Calculated properties

| formula | case | theory | remark | result |
|---|---|---|---|---|
| amorphous HfO2 film surface with an areal OH density of 6.7/nm² | reaction [C8H17S]* + HfCp(NMe2)3 → NMe2* + [C8H17S]Hf(C5H5)(NMe2)2 (HfCp(NMe2)3 = (cyclopentadienyl)tris(dimethylamido)hafnium) at a full inhibitor layer of 1-octanethiol (bound by OctSH + OH* → C8H17S* + H2O; 4.2 per nm²), lateral cell area: 1.19 nm² | rev-vdW-DF2//r2SCAN+rVV10 | not checked against measurements; from a constrained structure, not a true saddle; one patch of a glass that a learned potential made | transition-state energy (relative to the separated reactants) 3.93 eV; activation barrier (from the adsorbed state) 4.56 eV |
| bare Pt(111) | reaction Ru(dmpd)2 → Ru(dmpd)* + dmpd* (Ru(dmpd)2 = bis(2,4-dimethylpentadienyl)ruthenium), 1.07 nm² cell | r2SCAN+rVV10 | an unconfirmed saddle; its electronic state is in doubt | lower bound on the transition state's imaginary frequency 57 cm-1 |
| W (110), bare | reaction Hf(NMe2)4 → Hf(NMe2)3* + NMe2* (Hf(NMe2)4 = tetrakis(dimethylamido)hafnium) at a full inhibitor layer of phenol (bound by phenol → C6H5O* + ½ H2; 2.7 per nm²), supercell area 1.48 nm², p_gas = 10 Pa | transition-state theory on rev-vdW-DF2//r2SCAN+rVV10 | not checked against measurements; with estimated vibrations | log10 of the rate constant of the reaction from the adsorbed state in s⁻¹ (250 °C) -5.2 |
| bare Co(0001) | reaction Ru(PhEt)(Et-chd) → Ru(PhEt)* + Et-chd* (Ru(PhEt)(Et-chd) = (1-ethyl-1,4-cyclohexadiene)(ethylbenzene)ruthenium), 1.47 nm² cell | RPBE//r2SCAN+rVV10 | r2SCAN+rVV10 missed its lab check on barriers; from a constrained structure, not a true saddle; the adsorbed molecule has a nearly broken bond | activation barrier (from the adsorbed state) -0.34 eV |
| hydroxylated (0001) surface of wurtzite ZnO with 5.6 bridging OH groups per nm² | reaction [C4H9S]* + Ru(EtCp)2 → EtCp* + [C4H9S]Ru(EtCp) (Ru(EtCp)2 = bis(ethylcyclopentadienyl)ruthenium) at a full inhibitor layer of butanethiol (bound by BuSH + OH* → C4H9S* + H2O; 5.5 per nm²), less one molecule per cell,, supercell area 1.44 nm², p_gas = 10 Pa | transition-state theory on optB88-vdW//r2SCAN+rVV10 | not checked against measurements; from a constrained structure, not a true saddle; the polar slab has an unscreened field; with estimated vibrations | log10 of the rate constant of the reaction from the adsorbed state in s⁻¹ (250 °C) -39.4 |
| a-WO3 surface (4.1 OH nm⁻²) representing the native oxide of tungsten | reaction C6H11O* + H* → C6H12O at a full inhibitor layer of 3-hexyne (bound by hexyne + H* → C6H11*; 2.7 per nm²), lateral cell area: 1.46 nm² | r2SCAN+rVV10 | one patch of a glass that a learned potential made | Bader charge of the reacting W atom at the transition state 3.10 e; Bader charge of the reacting H atom at the transition state 0.65 e |
| Cu (100), bare | bis(ethylcyclopentadienyl)ruthenium adsorbed on a full inhibitor layer of butanethiol (bound by BuSH → C4H9S* + ½ H2; 5.9 per nm²), lateral cell area: 1.01 nm² | transition-state theory on rev-vdW-DF2//r2SCAN+rVV10 | not checked against measurements; crowded by its periodic images; with estimated vibrations | log10 of the rate constant of molecular desorption in s⁻¹ (150 °C) 11.9 |
| bare Ru(0001) | reaction [C4H9S]* + AlEt3 → Et* + [C4H9S]AlEt2 (AlEt3 = triethylaluminium) at a full inhibitor layer of butanethiol (bound by BuSH → C4H9S* + ½ H2; 5.7 per nm²), 1.57 nm² cell, gas at 10 Pa | transition-state theory on rev-vdW-DF2//r2SCAN+rVV10 | not checked against measurements; from a constrained structure, not a true saddle; with estimated vibrations | Arrhenius activation energy of the reaction from the adsorbed state (250 °C) 3.48 eV; log10 of the rate constant of the reaction from the adsorbed state in s⁻¹ (250 °C) -22.8; log10 of the reaction probability per collision (250 °C) -36.8 |
| disordered RuO2 layer on Ru(0001), with 3.8 OH per nm² (a model of ruthenium's native oxide) | bis(ethylcyclopentadienyl)ruthenium adsorbed on a full inhibitor layer of butylphosphonic acid (bound by BuPO3H2 + OH* → PC4H10O3* + H2O; 3.8 per nm²), 1.57 nm² cell | transition-state theory on rev-vdW-DF2//r2SCAN+rVV10 | not checked against measurements; its electronic state is in doubt; one patch of a glass that a learned potential made; with estimated vibrations | Arrhenius activation energy of molecular desorption (250 °C) 0.63 eV; log10 of the rate constant of molecular desorption in s⁻¹ (150 °C) 10.7; log10 of the rate constant of molecular desorption in s⁻¹ (250 °C) 12.2; log10 of the rate constant of molecular desorption in s⁻¹ (350 °C) 13.1 |
| non-crystalline TiO2 (OH coverage 4.1 nm⁻²) carrying the O-Ru(dmpd)* fragment of O-H* + Ru(dmpd)2 → O-Ru(dmpd)* + Hdmpd | reaction Ru(dmpd)* + H2 → RuH* + Hdmpd, supercell area 1.46 nm², p_gas = 10 Pa | transition-state theory on rev-vdW-DF2//r2SCAN+rVV10 | not checked against measurements; one patch of a glass that a learned potential made; the precursor's own reaction is doubtful; with estimated vibrations | log10 of the rate constant of the reaction from the adsorbed state in s⁻¹ (250 °C) 10.4 |
| methylated amorphous SiO2 (a model of SiOCH), with 2.8 Si-CH3 and 1.4 OH per nm², carrying the product of O-H* + Mo(PhEt)2 → O-Mo(PhEt)(PhEt·H)* | reaction Mo(PhEt)(PhEt·H)* + H2 → Mo(PhEt·H)(H2)* + PhEt (with the co-reactant's H-H bond parted), lateral cell area: 1.45 nm² | HSE06-D3(BJ)//r2SCAN+rVV10 | not checked against measurements; a lower path may exist; an approximate top, which may be no true saddle; its electronic state is in doubt; one patch of a glass that a learned potential made; the precursor's own reaction is doubtful; the slab may have a lower form | activation barrier (from the adsorbed state) 1.01 eV; transition-state energy (relative to the separated reactants) 0.92 eV |
| Mo (110), bare | reaction [C8H17O3P]H* + MoCl5 → [C8H17O3P]MoCl4* + HCl at a full inhibitor layer of octylphosphonic acid (bound by OctPO3H2 → PC8H18O3* + ½ H2; 5.9 per nm²), lateral cell area: 1.54 nm² | optB88-vdW//r2SCAN+rVV10 | not checked against measurements; from a constrained structure, not a true saddle; the adsorbed precursor is ionized, so this holds only at about one per cell | activation barrier (from the adsorbed state) 8.28 eV |
| bare TiN(100) | reaction [C4H9S]* + MoO2(acac)2 → acac* + [C4H9S]MoO2(acac) (MoO2(acac)2 = bis(acetylacetonato)dioxomolybdenum) at a full inhibitor layer of butanethiol (bound by BuSH → C4H9S* + ½ H2; 5.6 per nm²), less one molecule per cell,, 1.78 nm² cell, gas at 10 Pa | transition-state theory on optB88-vdW//r2SCAN+rVV10 | not checked against measurements; a higher saddle may lie on the way; a structure isn't fully relaxed; from a constrained structure, not a true saddle; its electronic state is in doubt; other bonds change too; the reference layer relaxed to a lower form; with estimated vibrations | log10 of the net rate per site in s⁻¹, ignoring competing reactions (150 °C) -33.9; log10 of the net rate per site in s⁻¹, ignoring competing reactions (250 °C) -28.2; log10 of the net rate per site in s⁻¹, ignoring competing reactions (350 °C) -24.4 |
| amorphous MoO3 with 4.1 OH per nm² (a model of molybdenum's native oxide), carrying the product of O-H* + Ru(EtCp)2 → O-Ru(EtCp)* + EtCpH | reaction Ru(EtCp)* + H2 → RuH* + EtCpH, lateral cell area: 1.46 nm² | optB88-vdW//r2SCAN+rVV10 | not checked against measurements; one patch of a glass that a learned potential made | reaction energy (from the separated reactants to the separated products) 2.15 eV |
| amorphous Si3N4 film surface with NH2 and NH site densities of 4.3 and 4.3 nm⁻², respectively | reaction [C6H5O]* + HfCl4 → Cl* + [C6H5O]HfCl3 at a full inhibitor layer of phenol (bound by phenol → C6H5O* + H*; 1.7 per nm²), less one molecule per cell,, lateral cell area: 1.16 nm² | r2SCAN+rVV10 | not checked against measurements; an unconfirmed saddle; its edge-sharing tetrahedra may be unusually reactive; one patch of a glass that a learned potential made; the slab has a lower form | transition-state energy (relative to the separated reactants) 0.25 eV; activation barrier (from the adsorbed state) 2.25 eV |
| OH/H-terminated Si(100)-(2×1) (one of each per dimer, all OH on the same side of the dimer row) | reaction Si-H* + Ru(tmm)(CO)3 → Si-Ru(CO)3(tmm·H)* (Ru(tmm)(CO)3 = tricarbonyl(trimethylenemethane)ruthenium), supercell area 1.18 nm², p_gas = 10 Pa | transition-state theory on rev-vdW-DF2//r2SCAN+rVV10 | this method missed its lab check on sticking probabilities; from a constrained structure, not a true saddle; the product can fall back, so it assumes a further step that takes 1 s; with estimated vibrations | log10 of the net rate per site in s⁻¹, ignoring competing reactions (150 °C) -14.2; log10 of the net rate per site in s⁻¹, ignoring competing reactions (250 °C) -11.7; log10 of the net rate per site in s⁻¹, ignoring competing reactions (350 °C) -10.9; log10 of the net rate per site in s⁻¹, ignoring competing reactions (450 °C) -11.3 |
| hydroxylated m-ZrO2(-111), bridging OH coverage 4.5 nm⁻² | reaction O-H* + Ru(cymene)(chd) → O-Ru(chd)(cymene·H)* (Ru(cymene)(chd) = (1,3-cyclohexadiene)(p-cymene)ruthenium), lateral cell area: 1.33 nm² | r2SCAN+rVV10 | this method missed its lab check on barriers; a lower path may exist | activation barrier (from the adsorbed state) 1.72 eV; transition-state energy (relative to the separated reactants) 0.53 eV |
| hydroxylated rutile SnO2(110), with 4.7 terminal OH and 4.7 bridging OH per nm² | reaction O-[C3H9Si]* + Ru(EtCp)2 → O-Ru(EtCp)* + [C3H9Si]EtCp (Ru(EtCp)2 = bis(ethylcyclopentadienyl)ruthenium) at a full inhibitor layer of (dimethylamino)trimethylsilane (bound by SiMe3(NMe2) + H* → SiC3H9* + C2H7N; 2.3 per nm²), less one molecule per cell,, lateral cell area: 1.29 nm² | HSE06-D3(BJ)//r2SCAN+rVV10 | not checked against measurements; a product has no bond to the surface, and might desorb; its electronic state is in doubt; may be too low, as electrons probably enter the slab's coarsely sampled conduction band; other bonds change too; sensitive to the slab's thickness | reaction energy (from the separated reactants to the separated products) 4.94 eV |
| Cu2O(100) with 5.6 bridging OH per nm² (a model of copper's native oxide), carrying the product of Ru(cymene)(chd) → C16H21Ru* + H* (by C-H scission, and then H2O leaves to the gas, taking the surface's OH with it) | H2 adsorbed, 1.43 nm² cell | HSE06-D3(BJ)//r2SCAN+rVV10 | not checked against measurements; the precursor's own reaction is doubtful | molecular adsorption energy (negative if bound) -0.12 eV |
| Rh (111), bare | reaction Ru(EtCp)2 → Ru(EtCp)* + EtCp* (Ru(EtCp)2 = bis(ethylcyclopentadienyl)ruthenium), lateral cell area: 0.99 nm² | RPBE//r2SCAN+rVV10 | r2SCAN+rVV10 missed its lab check on barriers; a higher saddle may lie on the way; crowded by its periodic images; its electronic state is in doubt; r2SCAN+rVV10's magnetism here may be an artefact | transition-state energy (relative to the separated reactants) 0.87 eV |
| bare cubic TaN(100), distorted | reaction MoO2Cl2 → MoO2Cl* + Cl* at a full inhibitor layer of aniline (bound by aniline → C6H6N* + ½ H2; 3.9 per nm²), supercell area 1.54 nm², p_gas = 10 Pa | transition-state theory on r2SCAN+rVV10 | not checked against measurements; a surface atom is drawn up, over an unknown barrier; from a constrained structure, not a true saddle; its electronic state is in doubt; the adsorbed precursor is ionized, so this holds only at about one per cell; the ideal slab's distortion is peculiar to this cell; the top may be a constrained point on the way into the layer; with estimated vibrations | log10 of the prefactor of the reaction from the adsorbed state in s⁻¹ (400 °C) 12.2; log10 of the rate constant of the reaction from the adsorbed state in s⁻¹ (400 °C) 6.3 |
| TiN(111), with a full layer of O in the places of the next N, and H on one O in three versus amorphous SiO2 with 4.1 OH per nm² | initial uptake of dimethylbis(methylcyclopentadienyl)hafnium with no inhibitor, precursor at 10 Pa | transition-state theory on optB88-vdW//r2SCAN+rVV10 (no better than guessing on published processes) | r2SCAN+rVV10 missed its lab check on sticking probabilities; first steps on ideal surfaces, not a film's selectivity; one patch of a glass that a learned potential made; the slab has a lower form; this approach missed its lab check on selectivity; uptake on oxidised TiN may be too high | log10 of the uptake rate on oxidised TiN over that on SiO2 (150 °C) -0.4; log10 of the uptake rate on oxidised TiN over that on SiO2 (250 °C) -1.1; log10 of the uptake rate on oxidised TiN over that on SiO2 (350 °C) -1.4 |
| bare C54-TiSi2(001) | reaction HfCp(OMe)3 → Hf(C5H5)(OMe)2* + OMe* (HfCp(OMe)3 = (cyclopentadienyl)trimethoxohafnium), 1.57 nm² cell | rev-vdW-DF2//r2SCAN+rVV10 | not checked against measurements; other bonds change too; the slab has a lower form | reaction energy (from the separated reactants to the adsorbed products) -3.29 eV |